Calculated properties

According to r2SCAN+rVV10, ZnP2 (zinc phosphide) (space group P-3m1) (in the HgP2 lattice) (remark: without LO-TO splitting) has an ω_max(Γ) of 529 cm^-1.
According to hybrid DFT (HSE06), beta-W (biaxial ε∥ = +2.4%, (110) plane) (remark: without LO-TO splitting) has an ω_max(Γ) of 239 cm^-1.
At the DFT (r2SCAN) level, ordered BeCdS0.5Te1.5 (space group P-4m2) (in the Be2Zn2STe3 lattice) (remark: without LO-TO splitting) shows an ω_max(Γ) of 508 cm^-1.
At the hybrid DFT (HSE06) level, AlCdGaSSe3 (space group P1) (+2% (001) biaxial strain, out-of-plane dimension fixed) (remark: without LO-TO splitting) shows an ω_max(Γ) of 404 cm^-1.
At the DFT (PBEsol) level, CaAl2TiO6 (calcium aluminum titanium oxide) (space group R-3) (remark: without LO-TO splitting) shows an ω_max(Γ) of 665 cm^-1.
At the DFT (PBEsol) level, the Ti-Ta-Nb compound TiTa2Nb3 (space group P4/mmm) (-1.5% [110] uniaxial strain) (remark: without LO-TO splitting) shows an ω_max(Γ) of 210 cm^-1.
According to DFT (r2SCAN), Zr2AgZn (space group P4/mmm) (remark: without LO-TO splitting) has an ω_max(Γ) of 183 cm^-1.
According to DFT (PBEsol), Hf2S (hafnium sulfide) (space group P63/mmc) (remark: without LO-TO splitting) has an ω_max(Γ) of 328 cm^-1.
At the DFT (r2SCAN) level, the Ta-Nb compound Ta2Nb7 (space group C2/m) (biaxial ε∥ = -1%, (100) plane) (remark: without LO-TO splitting) shows an ω_max(Γ) of 200 cm^-1.
At the rev-vdW-DF2 level, PtTe2 (space group P-3m1) (-2.4% biaxial strain in the (0001) plane) (remark: without LO-TO splitting) shows an ω_max(Γ) of 174 cm^-1.
According to rev-vdW-DF2, AgHg2InSe4 (silver mercury indium selenide) (space group I-42m) (biaxial ε∥ = -3%, (001) plane) (remark: without LO-TO splitting) has an ω_max(Γ) of 198 cm^-1.
At the B3LYP level, Al2As2Cs2S (space group C2/m) (at a pressure of 4 GPa) (remark: without LO-TO splitting) shows an ω_max(Γ) of 430 cm^-1.